Calculated properties

1. clean m-HfO2(001), etch step *Hf + *OH + HCl(g) → *Hf-Cl + H2O(g) (HCl turning OH into H2O; once the site has reacted with 1 HCl), 1.06 nm² cell: r2SCAN+rVV10 (remark: the surface is metastable, as it has a lower form) Hf-Cl distance of the newly formed bond in the product 2.46 Å